{"formula": "amorphous indium zinc oxide with an atomic In:Zn ratio of 1:1", "case": "In atom (bonded to 5 O; 2.85 Å from the defect) at interstitial H (charge +1; as a hydroxyl; nearest metals In at 2.6 Å, In at 2.6 Å, In at 2.7 Å, In at 2.8 Å and In at 2.8 Å)", "xc": "HSE06 on r²SCAN geometries", "remark": "such values missed their lab check, which had only other elements; a learned potential made the glass; includes a lasting rearrangement of the glass", "C_Q(¹¹⁵In) [MHz]": -299}
{"formula": "amorphous HfO2 with 6.7 OH/nm²", "case": "reaction O-H* + HfCp(NMe2)3 → O-Hf(C5H5)(NMe2)2* + HNMe2 (HfCp(NMe2)3 = (cyclopentadienyl)tris(dimethylamido)hafnium) at a full inhibitor layer of methanethiol (bound by MeSH + OH* → CH3S* + H2O; 3.3 per nm²), less one molecule per cell,, 1.19 nm² supercell", "xc": "r²SCAN+rVV10", "remark": "not checked against measurements; one patch of a glass that a learned potential made", "TS energy relative to separated reactants [eV]": -0.90, "activation energy from the adsorbed state [eV]": 0.34, "shift of the transition-state energy by the inhibitor, inhibited less uninhibited surface, each at its best site [eV]": 0.83, "reaction energy to the fully separated products, referenced to the separated reactants [eV]": -1.12}
{"formula": "the reaction MoO2I2* → MoOI2* + O* on Mo(111)", "xc": "rev-vdW-DF2", "remark": "this method puts whole depositions too far uphill; a bond is so stretched that an adsorbate may be little more than its pieces", "ΔE_rxn (species adsorbed separately) [eV]": 0.14}
{"formula": "interstitial Cu in amorphous Ta3N5", "case": "charge state +1, averaged over the lowest-energy site in each cell", "xc": "r²SCAN", "remark": "this method missed its lab check; a learned potential made the glass", "minimum interatomic distance to Cu [Å]": 1.98}
{"formula": "gaseous S(O)H2", "case": "name: dihydridooxosulfur", "xc": "ωB97M-V//ωB97X-D3(BJ)", "contribution of oxygen 2p atomic orbitals to the molecular orbital that loses an electron on vertical ionization [%]": 67, "contribution of sulfur 3p atomic orbitals to the molecular orbital that loses an electron on vertical ionization [%]": 16, "contribution of hydrogen 1s atomic orbitals to the molecular orbital that loses an electron on vertical ionization [%]": 8, "contribution of sulfur 3s atomic orbitals to the molecular orbital that loses an electron on vertical ionization [%]": 6, "fraction of the orbital vacated by vertical ionization not spanned by the occupied free-atom shells [%]": 4, "r_rms (ionized orbital, vertical ionization) [Å]": 1.4}
{"formula": "4H-SiC", "case": "strontium-on-carbon substitution, 2a site, CN = 4 (Si), d_avg = 1.89 Å", "xc": "r²SCAN with HSE06 band edges", "remark": "a lower state may be missing; an unsure finite-size correction; the host's gap may be too narrow", "trap level E_t − E_v (+3/+2) [eV]": 1.64, "trap depth E_c − E_t (+3/+2) [eV]": 1.50}
{"formula": "Lu2Ir3Si5", "sg": "Ibam", "case": "r2SCAN structure, axes c < a < b", "xc": "HSE", "G/A (ballistic) across (111) [×10¹⁵ S/m²]": 0.271}
{"formula": "GeCl4 adsorbed on clean Ge(100)-(2×2), primitive cell, buckled dimers", "case": "not dissociated, surface concentration 0.78E14 cm-2", "xc": "r²SCAN+rVV10", "remark": "this method missed its lab check; at best metastable, as a reacted form is lower in r2SCAN+rVV10", "electronic adsorption energy ΔE_ads, exothermic negative [eV]": -0.47}
{"formula": "c-[CCCH2CH2CCHCH2CH]* + O* → c-[CCCH2CH2CCCH2CH]* + OH* on Ir(111)", "xc": "harmonic transition-state theory on r²SCAN+rVV10//rev-vdW-DF2", "remark": "the same calculation in rev-vdW-DF2 missed its lab check on barriers", "base-10 logarithm of the per-site forward rate constant in s⁻¹ at 200 °C and unit coverages": -1.4, "base-10 logarithm of the per-site forward rate constant in s⁻¹ at 300 °C and unit coverages": 1.3, "base-10 logarithm of the per-site forward rate constant in s⁻¹ at 400 °C and unit coverages": 3.1, "log10 of the reverse rate constant in s⁻¹ at 300 °C, per site at unit coverages": 1.9}
{"formula": "an isolated pair of neutral Mn and Se atoms", "case": "lowest electronic state found, head-on collision, by centre-of-mass energy", "xc": "scalar-relativistic Hartree-Fock", "remark": "not checked against measurements", "classical turning point at 1000 eV [Å]": 0.553, "classical turning point at 3000 eV [Å]": 0.3872}
{"formula": "the reaction CH3NC* → CH2NC* + H* on Ni(111)", "xc": "optB88-vdW//rev-vdW-DF2", "remark": "the same calculation in rev-vdW-DF2 missed its lab check", "activation energy from the adsorbed reactant [eV]": 1.26}
{"formula": "α-Al2O3", "sg": "R-3c", "case": "aluminum vacancy defect, N↑ − N↓ equivalent to 1 μB at q = -2 and 0 μB at q = -3", "xc": "r²SCAN", "remark": "less sure for a partly filled level; such energies were too low in their lab check", "photon energy of vertical emission on electron capture at charge -2, if radiative [eV]": 5.28, "vertical defect-to-conduction-band transition energy, initial charge -3 [eV]": 6.42, "vertical photoluminescence energy for hole capture at charge -3 [eV]": 0.73, "vertical photoionization energy for hole emission from charge state -2 [eV]": 1.87}
{"formula": "InGaZnO4 (amorphous)", "case": "In atom (bonded to 6 O; 3.93 Å from the defect) at an O vacancy (charge 0; the missing O was bonded to 1 In and 3 Zn; nearest metals In at 1.5 Å, Zn at 2.0 Å, Zn at 2.1 Å, Zn at 2.2 Å and Ga at 3.9 Å)", "xc": "LAK on r²SCAN geometries", "remark": "such values missed their lab check, which had only other elements; a learned potential made the glass", "C_Q(¹¹⁵In) [MHz]": -112}
{"formula": "gas-phase reaction Al(NHtBu)3 → Al(NH2)(NHtBu)2 + Me2C=CH2", "xc": "ωB97M(2)//PBE0-D3(BJ)", "remark": "not checked against measurements", "heat of reaction at 298 K (ΔH, negative if exothermic) [kJ mol⁻¹]": 57.1}
{"formula": "O adatom on the Rh(111) surface with an initial Cl areal density of 4.0 nm⁻²", "case": "surface cell area 1.01 nm²", "xc": "RPBE//rev-vdW-DF2", "remark": "the same calculation in rev-vdW-DF2 missed its lab check on clean surfaces", "ΔE_f [H2O(g)/H2(g) reference] [eV]": 0.98, "weakening of adsorption relative to the clean surface (positive if weaker) [eV]": 0.37}
{"formula": "the aqueous cleavage of the Si-O bond of Si(OH)2-O in the ring Si(OH)2O(SiH2O) (a cluster model of strained SiO2) by OH⁻", "case": "3 further explicit waters, etchant at 1 mol/L, an alternative to the lowest path found, associative path", "xc": "ωB97M-V/SMD//B3LYP-D4", "remark": "this method missed its lab check", "Gibbs free energy barrier at 25 °C (largest rise from the reactants or any preceding minimum) [kJ mol⁻¹]": 40.8}